Relaxed structures from a DFT study of these cases:
- a 2-atom Nb cluster on bare TiN(111), ending in Ti
- a single Nb adatom on bare TiN(111), ending in Ti
- a 3-atom Nb cluster on bare TiN(111), ending in Ti
- a 4-atom Nb cluster on bare TiN(111), ending in Ti
- a 5-atom Nb cluster on bare TiN(111), ending in Ti
- a 6-atom Nb cluster on bare TiN(111), ending in Ti

They can include metastable forms and reference structures, such as a clean host or a free molecule. Learned potentials proposed many of the starting structures, and made any amorphous part.

A slab (N36NbO12Ti48, net moment 2.1 μB), relaxed in PBEsol with the first 48 atoms held:
97
Lattice="10.3475 0 0 -5.1737 8.9612 0 0 0 26.7" pbc="T T F"
O 1.725 0 2
O 6.898 0 2
O -0.862 1.494 2
O 4.311 1.494 2
O 1.725 2.987 2
O 6.898 2.987 2
O -0.862 4.481 2
O 4.311 4.481 2
O -3.449 5.974 2
O 1.725 5.974 2
O -0.862 7.468 2
O 4.311 7.468 2
Ti 3.449 0 2.95
Ti 8.623 0 2.95
Ti 0.862 1.494 2.95
Ti 6.036 1.494 2.95
Ti -1.725 2.987 2.95
Ti 3.449 2.987 2.95
Ti 0.862 4.481 2.95
Ti 6.036 4.481 2.95
Ti -1.725 5.974 2.95
Ti 3.449 5.974 2.95
Ti -4.312 7.468 2.95
Ti 0.862 7.468 2.95
N 0 0 4.17
N 5.174 0 4.17
N 2.587 1.494 4.17
N 7.761 1.494 4.17
N 0 2.987 4.17
N 5.174 2.987 4.17
N -2.587 4.481 4.17
N 2.587 4.481 4.17
N 0 5.974 4.17
N 5.174 5.974 4.17
N -2.587 7.468 4.17
N 2.587 7.468 4.17
Ti 1.725 0 5.389
Ti 6.898 0 5.389
Ti -0.862 1.494 5.389
Ti 4.311 1.494 5.389
Ti 1.725 2.987 5.389
Ti 6.898 2.987 5.389
Ti -0.862 4.481 5.389
Ti 4.311 4.481 5.389
Ti -3.449 5.974 5.389
Ti 1.725 5.974 5.389
Ti -0.862 7.468 5.389
Ti 4.311 7.468 5.389
N 3.454 0.009 6.616
N 0.868 1.503 6.616
N 6.041 1.485 6.617
N -1.72 2.978 6.616
N 3.452 2.992 6.613
N 0.852 4.481 6.616
N 6.043 4.468 6.603
N -1.73 5.974 6.613
N 3.435 5.974 6.603
N -4.305 7.479 6.602
N 0.852 7.468 6.616
N 3.452 8.956 6.613
Ti 0.011 0.015 7.837
Ti 5.185 2.972 7.838
Ti 2.568 4.483 7.838
Ti 7.767 4.463 7.838
Ti 5.174 5.973 7.771
Ti -2.58 7.485 7.837
Ti 2.568 7.465 7.838
Ti 5.173 0 7.858
Ti 2.596 1.51 7.851
Ti 7.77 1.476 7.851
Ti 0 2.987 7.858
Ti -0.02 5.974 7.851
N 4.313 4.482 9.003
N 6.897 5.974 9.002
N 4.312 7.466 9.001
N 1.735 0.019 9.066
N 4.314 1.502 9.088
N 9.487 1.486 9.089
N 1.73 2.993 9.089
N 6.909 2.969 9.068
N -0.871 4.483 9.088
N 1.703 5.974 9.067
N -0.87 7.466 9.089
N 1.73 8.955 9.089
Ti 6.004 4.537 10.13
Ti 3.513 5.976 10.129
Ti 6.004 7.414 10.127
Ti 3.438 0.006 10.155
Ti 0.873 1.487 10.156
Ti 6.047 1.501 10.155
Ti 3.476 3.034 10.172
Ti 8.612 2.982 10.156
Ti 0.863 4.493 10.155
Ti -1.779 5.975 10.172
Ti 0.864 7.455 10.156
Ti 3.477 8.914 10.173
Nb 5.174 5.992 12.144

A slab (N36NbO12Ti48, net moment 4.1 μB), relaxed in r2SCAN+rVV10 with the first 48 atoms held:
97
Lattice="10.3475 0 0 -5.1737 8.9612 0 0 0 26.7" pbc="T T F"
O 1.725 0 2
O 6.898 0 2
O -0.862 1.494 2
O 4.311 1.494 2
O 1.725 2.987 2
O 6.898 2.987 2
O -0.862 4.481 2
O 4.311 4.481 2
O -3.449 5.974 2
O 1.725 5.974 2
O -0.862 7.468 2
O 4.311 7.468 2
Ti 3.449 0 2.95
Ti 8.623 0 2.95
Ti 0.862 1.494 2.95
Ti 6.036 1.494 2.95
Ti -1.725 2.987 2.95
Ti 3.449 2.987 2.95
Ti 0.862 4.481 2.95
Ti 6.036 4.481 2.95
Ti -1.725 5.974 2.95
Ti 3.449 5.974 2.95
Ti -4.312 7.468 2.95
Ti 0.862 7.468 2.95
N 0 0 4.17
N 5.174 0 4.17
N 2.587 1.494 4.17
N 7.761 1.494 4.17
N 0 2.987 4.17
N 5.174 2.987 4.17
N -2.587 4.481 4.17
N 2.587 4.481 4.17
N 0 5.974 4.17
N 5.174 5.974 4.17
N -2.587 7.468 4.17
N 2.587 7.468 4.17
Ti 1.725 0 5.389
Ti 6.898 0 5.389
Ti -0.862 1.494 5.389
Ti 4.311 1.494 5.389
Ti 1.725 2.987 5.389
Ti 6.898 2.987 5.389
Ti -0.862 4.481 5.389
Ti 4.311 4.481 5.389
Ti -3.449 5.974 5.389
Ti 1.725 5.974 5.389
Ti -0.862 7.468 5.389
Ti 4.311 7.468 5.389
N 3.454 0.007 6.633
N 0.866 1.502 6.633
N 6.04 1.486 6.633
N -1.72 2.98 6.633
N 3.452 2.991 6.629
N 0.854 4.48 6.633
N 6.042 4.471 6.618
N -1.729 5.974 6.629
N 3.438 5.974 6.618
N -4.306 7.478 6.617
N 0.854 7.469 6.633
N 3.451 8.957 6.629
Ti 5.174 5.974 7.797
Ti 0.009 0.013 7.865
Ti 5.174 0 7.889
Ti 2.595 1.508 7.873
Ti 7.769 1.48 7.873
Ti 0 2.987 7.889
Ti 5.183 2.974 7.865
Ti 2.571 4.482 7.865
Ti 7.767 4.466 7.865
Ti -0.016 5.974 7.873
Ti -2.58 7.482 7.865
Ti 2.571 7.467 7.865
N 4.312 4.482 9.034
N 6.896 5.974 9.033
N 4.312 7.466 9.033
N 1.733 0.015 9.08
N 4.311 1.497 9.107
N 9.485 1.49 9.107
N 1.728 2.989 9.107
N 6.907 2.973 9.08
N -0.865 4.483 9.107
N 1.708 5.974 9.08
N -0.865 7.466 9.107
N 1.728 8.96 9.107
Ti 3.43 0 10.22
Ti 0.871 1.476 10.22
Ti 6.045 1.511 10.22
Ti 3.473 3.029 10.232
Ti 8.603 2.988 10.22
Ti 0.873 4.497 10.22
Ti 6.008 4.531 10.188
Ti -1.773 5.974 10.232
Ti 3.507 5.975 10.188
Ti 6.007 7.418 10.188
Ti 0.873 7.451 10.22
Ti 3.474 8.919 10.232
Nb 5.174 5.983 12.235

A slab (N36NbO12Ti48, net moment 3.1 μB), relaxed in RPBE with the first 48 atoms held:
97
Lattice="10.3475 0 0 -5.1737 8.9612 0 0 0 26.7" pbc="T T F"
O 1.725 0 2
O 6.898 0 2
O -0.862 1.494 2
O 4.311 1.494 2
O 1.725 2.987 2
O 6.898 2.987 2
O -0.862 4.481 2
O 4.311 4.481 2
O -3.449 5.974 2
O 1.725 5.974 2
O -0.862 7.468 2
O 4.311 7.468 2
Ti 3.449 0 2.95
Ti 8.623 0 2.95
Ti 0.862 1.494 2.95
Ti 6.036 1.494 2.95
Ti -1.725 2.987 2.95
Ti 3.449 2.987 2.95
Ti 0.862 4.481 2.95
Ti 6.036 4.481 2.95
Ti -1.725 5.974 2.95
Ti 3.449 5.974 2.95
Ti -4.312 7.468 2.95
Ti 0.862 7.468 2.95
N 0 0 4.17
N 5.174 0 4.17
N 2.587 1.494 4.17
N 7.761 1.494 4.17
N 0 2.987 4.17
N 5.174 2.987 4.17
N -2.587 4.481 4.17
N 2.587 4.481 4.17
N 0 5.974 4.17
N 5.174 5.974 4.17
N -2.587 7.468 4.17
N 2.587 7.468 4.17
Ti 1.725 0 5.389
Ti 6.898 0 5.389
Ti -0.862 1.494 5.389
Ti 4.311 1.494 5.389
Ti 1.725 2.987 5.389
Ti 6.898 2.987 5.389
Ti -0.862 4.481 5.389
Ti 4.311 4.481 5.389
Ti -3.449 5.974 5.389
Ti 1.725 5.974 5.389
Ti -0.862 7.468 5.389
Ti 4.311 7.468 5.389
N 3.454 0.008 6.665
N 0.867 1.502 6.665
N 6.04 1.486 6.665
N -1.72 2.98 6.665
N 3.451 2.991 6.662
N 0.853 4.481 6.665
N 6.042 4.471 6.651
N -1.729 5.974 6.662
N 3.438 5.974 6.651
N -4.306 7.477 6.651
N 0.853 7.468 6.665
N 3.451 8.957 6.662
Ti 0.01 0.014 7.917
Ti 5.174 0 7.94
Ti 2.595 1.508 7.93
Ti 7.769 1.48 7.93
Ti 0 2.987 7.941
Ti 5.184 2.973 7.917
Ti 2.57 4.483 7.917
Ti 7.768 4.465 7.917
Ti -0.016 5.974 7.93
Ti 5.174 5.974 7.854
Ti -2.58 7.484 7.917
Ti 2.57 7.466 7.917
N 4.312 4.481 9.113
N -3.45 5.974 9.112
N 4.312 7.467 9.111
N 1.734 0.017 9.164
N 4.313 1.499 9.188
N 9.487 1.488 9.188
N 1.729 2.991 9.189
N 6.908 2.971 9.164
N -0.868 4.482 9.188
N 1.706 5.974 9.164
N -0.868 7.467 9.188
N 1.728 8.957 9.188
Ti 3.434 0.004 10.309
Ti 0.873 1.483 10.309
Ti 6.047 1.505 10.309
Ti 3.473 3.029 10.327
Ti 8.608 2.984 10.309
Ti 0.866 4.495 10.309
Ti 6.008 4.529 10.281
Ti -1.773 5.974 10.327
Ti 3.505 5.975 10.281
Ti 6.008 7.42 10.28
Ti 0.866 7.453 10.309
Ti 3.473 8.919 10.327
Nb 5.174 5.984 12.36

A slab (N36Nb2O12Ti48, net moment 2.6 μB), relaxed in PBEsol with the first 48 atoms held:
98
Lattice="10.3475 0 0 -5.1737 8.9612 0 0 0 26.7" pbc="T T F"
O 1.725 0 2
O 6.898 0 2
O -0.862 1.494 2
O 4.311 1.494 2
O 1.725 2.987 2
O 6.898 2.987 2
O -0.862 4.481 2
O 4.311 4.481 2
O -3.449 5.974 2
O 1.725 5.974 2
O -0.862 7.468 2
O 4.311 7.468 2
Ti 3.449 0 2.95
Ti 8.623 0 2.95
Ti 0.862 1.494 2.95
Ti 6.036 1.494 2.95
Ti -1.725 2.987 2.95
Ti 3.449 2.987 2.95
Ti 0.862 4.481 2.95
Ti 6.036 4.481 2.95
Ti -1.725 5.974 2.95
Ti 3.449 5.974 2.95
Ti -4.312 7.468 2.95
Ti 0.862 7.468 2.95
N 0 0 4.17
N 5.174 0 4.17
N 2.587 1.494 4.17
N 7.761 1.494 4.17
N 0 2.987 4.17
N 5.174 2.987 4.17
N -2.587 4.481 4.17
N 2.587 4.481 4.17
N 0 5.974 4.17
N 5.174 5.974 4.17
N -2.587 7.468 4.17
N 2.587 7.468 4.17
Ti 1.725 0 5.389
Ti 6.898 0 5.389
Ti -0.862 1.494 5.389
Ti 4.311 1.494 5.389
Ti 1.725 2.987 5.389
Ti 6.898 2.987 5.389
Ti -0.862 4.481 5.389
Ti 4.311 4.481 5.389
Ti -3.449 5.974 5.389
Ti 1.725 5.974 5.389
Ti -0.862 7.468 5.389
Ti 4.311 7.468 5.389
N 8.633 0.003 6.617
N 0.865 1.497 6.617
N 6.043 1.482 6.615
N 3.451 2.977 6.602
N 8.614 2.983 6.614
N 0.85 4.481 6.605
N 6.035 4.481 6.604
N -1.733 5.979 6.614
N 3.451 5.985 6.602
N -4.304 7.48 6.616
N 0.865 7.465 6.617
N -1.715 8.958 6.617
Ti 2.6 1.482 7.841
Ti -0.018 2.99 7.84
Ti 5.179 2.966 7.823
Ti 2.578 4.481 7.789
Ti 7.752 4.481 7.843
Ti -0.018 5.973 7.841
Ti 5.178 5.996 7.824
Ti 2.6 7.48 7.841
Ti 0.016 0.01 7.859
Ti 7.765 1.481 7.855
Ti -2.583 7.481 7.856
Ti 0.015 8.951 7.859
N 1.72 2.982 9.02
N 4.303 4.481 8.965
N 1.721 5.98 9.02
N 1.73 0.006 9.098
N -0.855 1.496 9.086
N 4.32 1.484 9.079
N 6.908 2.963 9.063
N -0.882 4.481 9.066
N -3.44 5.998 9.064
N -0.855 7.466 9.088
N 4.32 7.477 9.08
N 1.729 8.955 9.097
Ti 3.443 3.055 10.148
Ti 0.907 4.481 10.126
Ti 5.994 4.481 10.105
Ti 3.459 0.002 10.162
Ti 0.882 1.527 10.17
Ti 6.025 1.521 10.17
Ti -1.724 2.992 10.154
Ti 3.442 5.907 10.15
Ti -1.723 5.968 10.155
Ti 0.883 7.433 10.171
Ti 6.024 7.439 10.171
Ti 3.459 8.959 10.161
Nb 2.406 4.48 12.264
Nb 4.677 4.487 12.268

A slab (N36Nb2O12Ti48, net moment 5 μB), relaxed in r2SCAN+rVV10 with the first 48 atoms held:
98
Lattice="10.3475 0 0 -5.1737 8.9612 0 0 0 26.7" pbc="T T F"
O 1.725 0 2
O 6.898 0 2
O -0.862 1.494 2
O 4.311 1.494 2
O 1.725 2.987 2
O 6.898 2.987 2
O -0.862 4.481 2
O 4.311 4.481 2
O -3.449 5.974 2
O 1.725 5.974 2
O -0.862 7.468 2
O 4.311 7.468 2
Ti 3.449 0 2.95
Ti 8.623 0 2.95
Ti 0.862 1.494 2.95
Ti 6.036 1.494 2.95
Ti -1.725 2.987 2.95
Ti 3.449 2.987 2.95
Ti 0.862 4.481 2.95
Ti 6.036 4.481 2.95
Ti -1.725 5.974 2.95
Ti 3.449 5.974 2.95
Ti -4.312 7.468 2.95
Ti 0.862 7.468 2.95
N 0 0 4.17
N 5.174 0 4.17
N 2.587 1.494 4.17
N 7.761 1.494 4.17
N 0 2.987 4.17
N 5.174 2.987 4.17
N -2.587 4.481 4.17
N 2.587 4.481 4.17
N 0 5.974 4.17
N 5.174 5.974 4.17
N -2.587 7.468 4.17
N 2.587 7.468 4.17
Ti 1.725 0 5.389
Ti 6.898 0 5.389
Ti -0.862 1.494 5.389
Ti 4.311 1.494 5.389
Ti 1.725 2.987 5.389
Ti 6.898 2.987 5.389
Ti -0.862 4.481 5.389
Ti 4.311 4.481 5.389
Ti -3.449 5.974 5.389
Ti 1.725 5.974 5.389
Ti -0.862 7.468 5.389
Ti 4.311 7.468 5.389
N 8.63 0.004 6.634
N 0.864 1.497 6.631
N 6.043 1.483 6.63
N 3.452 2.977 6.615
N 8.616 2.984 6.631
N 0.851 4.48 6.619
N 6.035 4.48 6.618
N -1.732 5.978 6.631
N 3.452 5.984 6.615
N -4.304 7.479 6.63
N 0.864 7.465 6.631
N -1.717 8.958 6.634
Ti 5.18 2.967 7.846
Ti 2.576 4.481 7.809
Ti 5.18 5.994 7.846
Ti 0.014 0.009 7.885
Ti 2.596 1.486 7.865
Ti 7.763 1.486 7.886
Ti -0.014 2.987 7.866
Ti 7.749 4.481 7.872
Ti -0.015 5.974 7.865
Ti -2.585 7.476 7.885
Ti 2.596 7.477 7.865
Ti 0.014 8.954 7.885
N 4.304 4.481 8.99
N 1.719 5.98 9.049
N 1.728 0.005 9.114
N -0.858 1.492 9.11
N 4.319 1.488 9.092
N 1.72 2.982 9.05
N 6.906 2.962 9.091
N -0.876 4.481 9.076
N -3.441 5.999 9.09
N -0.857 7.469 9.108
N 4.319 7.474 9.09
N 1.728 8.957 9.115
Ti 3.46 0.017 10.227
Ti 0.881 1.52 10.236
Ti 6.018 1.515 10.23
Ti -1.715 3.002 10.221
Ti 3.444 3.051 10.205
Ti 0.909 4.481 10.182
Ti 5.994 4.481 10.158
Ti 3.445 5.912 10.202
Ti -1.715 5.96 10.22
Ti 0.881 7.44 10.236
Ti 6.019 7.447 10.229
Ti 3.459 8.943 10.228
Nb 2.414 4.49 12.334
Nb 4.69 4.484 12.34

A slab (N36Nb2O12Ti48, net moment 4 μB), relaxed in RPBE with the first 48 atoms held:
98
Lattice="10.3475 0 0 -5.1737 8.9612 0 0 0 26.7" pbc="T T F"
O 1.725 0 2
O 6.898 0 2
O -0.862 1.494 2
O 4.311 1.494 2
O 1.725 2.987 2
O 6.898 2.987 2
O -0.862 4.481 2
O 4.311 4.481 2
O -3.449 5.974 2
O 1.725 5.974 2
O -0.862 7.468 2
O 4.311 7.468 2
Ti 3.449 0 2.95
Ti 8.623 0 2.95
Ti 0.862 1.494 2.95
Ti 6.036 1.494 2.95
Ti -1.725 2.987 2.95
Ti 3.449 2.987 2.95
Ti 0.862 4.481 2.95
Ti 6.036 4.481 2.95
Ti -1.725 5.974 2.95
Ti 3.449 5.974 2.95
Ti -4.312 7.468 2.95
Ti 0.862 7.468 2.95
N 0 0 4.17
N 5.174 0 4.17
N 2.587 1.494 4.17
N 7.761 1.494 4.17
N 0 2.987 4.17
N 5.174 2.987 4.17
N -2.587 4.481 4.17
N 2.587 4.481 4.17
N 0 5.974 4.17
N 5.174 5.974 4.17
N -2.587 7.468 4.17
N 2.587 7.468 4.17
Ti 1.725 0 5.389
Ti 6.898 0 5.389
Ti -0.862 1.494 5.389
Ti 4.311 1.494 5.389
Ti 1.725 2.987 5.389
Ti 6.898 2.987 5.389
Ti -0.862 4.481 5.389
Ti 4.311 4.481 5.389
Ti -3.449 5.974 5.389
Ti 1.725 5.974 5.389
Ti -0.862 7.468 5.389
Ti 4.311 7.468 5.389
N 8.632 0.003 6.665
N 0.865 1.496 6.665
N 6.042 1.483 6.664
N 3.45 2.978 6.651
N 8.616 2.983 6.662
N 0.853 4.481 6.654
N 6.035 4.481 6.652
N -1.732 5.978 6.662
N 3.45 5.983 6.65
N -4.305 7.478 6.663
N 0.865 7.465 6.665
N -1.716 8.959 6.666
Ti 0.014 0.009 7.939
Ti 2.599 1.484 7.921
Ti 7.763 1.483 7.937
Ti -0.016 2.987 7.918
Ti 5.178 2.966 7.903
Ti 2.579 4.48 7.871
Ti 7.751 4.481 7.92
Ti -0.017 5.974 7.918
Ti 5.178 5.995 7.902
Ti -2.584 7.479 7.937
Ti 2.599 7.477 7.92
Ti 0.014 8.953 7.939
N 1.72 2.982 9.13
N 4.305 4.481 9.077
N 1.72 5.98 9.128
N 1.729 0.006 9.197
N -0.857 1.494 9.188
N 4.318 1.486 9.178
N 6.908 2.962 9.163
N -0.881 4.481 9.157
N -3.44 5.999 9.163
N -0.857 7.468 9.188
N 4.319 7.476 9.178
N 1.729 8.956 9.197
Ti 6.002 4.481 10.25
Ti 3.458 0.008 10.317
Ti 0.88 1.523 10.325
Ti 6.025 1.517 10.321
Ti -1.72 2.997 10.308
Ti 3.445 3.051 10.311
Ti 0.898 4.481 10.272
Ti 3.445 5.912 10.308
Ti -1.72 5.964 10.308
Ti 0.88 7.438 10.325
Ti 6.025 7.445 10.321
Ti 3.458 8.952 10.317
Nb 2.398 4.491 12.474
Nb 4.694 4.487 12.48

A slab (N36Nb3O12Ti48), relaxed in PBEsol with the first 48 atoms held:
99
Lattice="10.3475 0 0 -5.1737 8.9612 0 0 0 26.7" pbc="T T F"
O 1.725 0 2
O 6.898 0 2
O -0.862 1.494 2
O 4.311 1.494 2
O 1.725 2.987 2
O 6.898 2.987 2
O -0.862 4.481 2
O 4.311 4.481 2
O -3.449 5.974 2
O 1.725 5.974 2
O -0.862 7.468 2
O 4.311 7.468 2
Ti 3.449 0 2.95
Ti 8.623 0 2.95
Ti 0.862 1.494 2.95
Ti 6.036 1.494 2.95
Ti -1.725 2.987 2.95
Ti 3.449 2.987 2.95
Ti 0.862 4.481 2.95
Ti 6.036 4.481 2.95
Ti -1.725 5.974 2.95
Ti 3.449 5.974 2.95
Ti -4.312 7.468 2.95
Ti 0.862 7.468 2.95
N 0 0 4.17
N 5.174 0 4.17
N 2.587 1.494 4.17
N 7.761 1.494 4.17
N 0 2.987 4.17
N 5.174 2.987 4.17
N -2.587 4.481 4.17
N 2.587 4.481 4.17
N 0 5.974 4.17
N 5.174 5.974 4.17
N -2.587 7.468 4.17
N 2.587 7.468 4.17
Ti 1.725 0 5.389
Ti 6.898 0 5.389
Ti -0.862 1.494 5.389
Ti 4.311 1.494 5.389
Ti 1.725 2.987 5.389
Ti 6.898 2.987 5.389
Ti -0.862 4.481 5.389
Ti 4.311 4.481 5.389
Ti -3.449 5.974 5.389
Ti 1.725 5.974 5.389
Ti -0.862 7.468 5.389
Ti 4.311 7.468 5.389
N 8.636 0.013 6.618
N 0.87 1.477 6.612
N 6.036 1.494 6.616
N 3.451 2.972 6.605
N 8.608 2.993 6.605
N 0.862 4.481 6.581
N 6.019 4.486 6.618
N -1.743 5.976 6.612
N 3.46 5.99 6.613
N -4.311 7.468 6.627
N 0.875 7.478 6.606
N -1.72 8.944 6.618
Ti 2.591 1.455 7.846
Ti 7.753 1.509 7.844
Ti -0.004 2.966 7.78
Ti 5.164 2.975 7.843
Ti 2.609 4.489 7.78
Ti 7.725 4.496 7.847
Ti -0.017 5.99 7.781
Ti 2.618 7.493 7.848
Ti 0.017 8.96 7.845
Ti 0.022 0.001 7.872
Ti 5.163 5.993 7.873
Ti -2.596 7.449 7.872
N 1.727 2.97 8.969
N -0.878 4.487 8.97
N 1.737 5.985 8.97
N 6.922 0.021 9.079
N -0.845 1.487 9.065
N 4.318 1.462 9.078
N 6.868 2.997 9.077
N 4.309 4.499 9.065
N 6.897 5.973 9.127
N -0.876 7.457 9.066
N 4.311 7.47 9.127
N -3.447 8.96 9.126
Ti 0.862 4.479 10.04
Ti -1.677 3.013 10.11
Ti 3.401 3.014 10.107
Ti 0.862 7.411 10.112
Ti 8.627 0.021 10.172
Ti 6.036 1.494 10.153
Ti 0.853 1.619 10.238
Ti 6.018 4.473 10.17
Ti -1.612 5.918 10.236
Ti 3.345 5.903 10.234
Ti -4.312 7.468 10.18
Ti -1.71 8.948 10.17
Nb -0.311 3.519 12.285
Nb 2.275 3.931 12.284
Nb 0.63 5.962 12.29

A slab (N36Nb3O12Ti48), relaxed in PBEsol with the first 48 atoms held:
99
Lattice="10.3475 0 0 -5.1737 8.9612 0 0 0 26.7" pbc="T T F"
O 1.725 0 2
O 6.898 0 2
O -0.862 1.494 2
O 4.311 1.494 2
O 1.725 2.987 2
O 6.898 2.987 2
O -0.862 4.481 2
O 4.311 4.481 2
O -3.449 5.974 2
O 1.725 5.974 2
O -0.862 7.468 2
O 4.311 7.468 2
Ti 3.449 0 2.95
Ti 8.623 0 2.95
Ti 0.862 1.494 2.95
Ti 6.036 1.494 2.95
Ti -1.725 2.987 2.95
Ti 3.449 2.987 2.95
Ti 0.862 4.481 2.95
Ti 6.036 4.481 2.95
Ti -1.725 5.974 2.95
Ti 3.449 5.974 2.95
Ti -4.312 7.468 2.95
Ti 0.862 7.468 2.95
N 0 0 4.17
N 5.174 0 4.17
N 2.587 1.494 4.17
N 7.761 1.494 4.17
N 0 2.987 4.17
N 5.174 2.987 4.17
N -2.587 4.481 4.17
N 2.587 4.481 4.17
N 0 5.974 4.17
N 5.174 5.974 4.17
N -2.587 7.468 4.17
N 2.587 7.468 4.17
Ti 1.725 0 5.389
Ti 6.898 0 5.389
Ti -0.862 1.494 5.389
Ti 4.311 1.494 5.389
Ti 1.725 2.987 5.389
Ti 6.898 2.987 5.389
Ti -0.862 4.481 5.389
Ti 4.311 4.481 5.389
Ti -3.449 5.974 5.389
Ti 1.725 5.974 5.389
Ti -0.862 7.468 5.389
Ti 4.311 7.468 5.389
N 3.445 0.007 6.617
N 8.617 0.004 6.6
N 0.871 1.508 6.611
N 6.031 1.485 6.615
N -1.717 2.983 6.616
N 3.457 2.992 6.616
N 0.857 4.489 6.615
N 6.045 4.467 6.611
N -1.728 5.967 6.617
N 3.444 5.971 6.6
N -4.302 7.468 6.599
N 0.84 7.468 6.613
Ti 0.009 0.007 7.794
Ti 2.601 1.519 7.847
Ti 7.75 1.491 7.832
Ti -2.572 4.455 7.847
Ti 2.576 4.483 7.833
Ti 5.183 5.967 7.794
Ti -2.576 7.467 7.838
Ti 2.561 7.468 7.815
Ti 0.013 3.001 7.856
Ti 5.187 2.973 7.856
Ti -0.02 5.976 7.861
Ti -0.02 8.96 7.861
N -0.848 1.509 9.02
N 4.326 4.465 9.02
N -3.438 5.979 9.023
N 4.3 7.468 8.979
N -3.438 8.956 9.022
N 4.311 1.495 9.106
N 1.737 3.004 9.093
N 6.911 2.971 9.093
N -0.862 4.479 9.106
N 1.705 5.981 9.064
N -0.881 7.468 9.103
N 1.705 8.954 9.064
Ti 8.659 0.003 10.122
Ti 3.485 5.973 10.121
Ti 3.402 0 10.176
Ti 0.849 1.426 10.152
Ti 6.052 1.48 10.165
Ti 3.466 3.019 10.175
Ti 8.64 2.955 10.175
Ti 0.877 4.494 10.165
Ti 6.023 4.548 10.151
Ti -1.772 5.974 10.176
Ti 0.887 7.468 10.168
Ti 5.948 7.469 10.175
Nb 0.104 0.009 12.289
Nb 5.272 5.967 12.293
Nb 3.331 7.468 12.358

A slab (N36Nb3O12Ti48, net moment 3.3 μB), relaxed in r2SCAN+rVV10 with the first 48 atoms held:
99
Lattice="10.3475 0 0 -5.1737 8.9612 0 0 0 26.7" pbc="T T F"
O 1.725 0 2
O 6.898 0 2
O -0.862 1.494 2
O 4.311 1.494 2
O 1.725 2.987 2
O 6.898 2.987 2
O -0.862 4.481 2
O 4.311 4.481 2
O -3.449 5.974 2
O 1.725 5.974 2
O -0.862 7.468 2
O 4.311 7.468 2
Ti 3.449 0 2.95
Ti 8.623 0 2.95
Ti 0.862 1.494 2.95
Ti 6.036 1.494 2.95
Ti -1.725 2.987 2.95
Ti 3.449 2.987 2.95
Ti 0.862 4.481 2.95
Ti 6.036 4.481 2.95
Ti -1.725 5.974 2.95
Ti 3.449 5.974 2.95
Ti -4.312 7.468 2.95
Ti 0.862 7.468 2.95
N 0 0 4.17
N 5.174 0 4.17
N 2.587 1.494 4.17
N 7.761 1.494 4.17
N 0 2.987 4.17
N 5.174 2.987 4.17
N -2.587 4.481 4.17
N 2.587 4.481 4.17
N 0 5.974 4.17
N 5.174 5.974 4.17
N -2.587 7.468 4.17
N 2.587 7.468 4.17
Ti 1.725 0 5.389
Ti 6.898 0 5.389
Ti -0.862 1.494 5.389
Ti 4.311 1.494 5.389
Ti 1.725 2.987 5.389
Ti 6.898 2.987 5.389
Ti -0.862 4.481 5.389
Ti 4.311 4.481 5.389
Ti -3.449 5.974 5.389
Ti 1.725 5.974 5.389
Ti -0.862 7.468 5.389
Ti 4.311 7.468 5.389
N 8.635 0.013 6.633
N 0.869 1.478 6.625
N 6.036 1.494 6.631
N 3.452 2.974 6.62
N 8.61 2.992 6.62
N 0.862 4.481 6.594
N 6.019 4.485 6.633
N -1.742 5.976 6.625
N 3.459 5.988 6.625
N -4.311 7.468 6.643
N 0.873 7.477 6.62
N -1.72 8.944 6.633
Ti -0.003 2.966 7.802
Ti 2.607 4.488 7.803
Ti -0.017 5.989 7.802
Ti 0.016 0.002 7.9
Ti 5.186 0.002 7.872
Ti 2.591 1.457 7.867
Ti 7.753 1.504 7.871
Ti 5.169 2.976 7.871
Ti 7.727 4.496 7.867
Ti 5.164 5.987 7.9
Ti -2.593 7.453 7.9
Ti 2.616 7.49 7.867
N 1.726 2.972 8.999
N -0.876 4.487 8.999
N 1.737 5.983 8.999
N 1.727 0 9.139
N 6.918 0.02 9.094
N -0.849 1.486 9.09
N 4.318 1.467 9.094
N 6.872 2.995 9.093
N 4.311 4.496 9.09
N 6.897 5.973 9.139
N -0.876 7.46 9.091
N 4.31 7.47 9.139
Ti 0.862 4.481 10.099
Ti 8.619 0.015 10.236
Ti 6.037 1.495 10.224
Ti -1.676 3.016 10.162
Ti 3.399 3.015 10.163
Ti 6.024 4.47 10.235
Ti 0.863 7.411 10.164
Ti -4.311 7.468 10.243
Ti -1.709 8.957 10.236
Ti 0.86 1.612 10.288
Ti -1.62 5.917 10.289
Ti 3.347 5.913 10.289
Nb -0.311 3.499 12.352
Nb 2.296 3.954 12.352
Nb 0.598 5.983 12.353
